{"compound": "Ru", "space_group": "P63/mmc", "system": "randomly distributed substitutional S on Ru sites, concentration of 6.2 per 100 host sites", "method": "GGA-PBEsol", "typical S–S nearest-neighbor distance [Å]": 3.65, "typical nearest-neighbor distance from S to Ru [Å]": 2.35, "typical Ru–Ru nearest-neighbor distance [Å]": 2.60}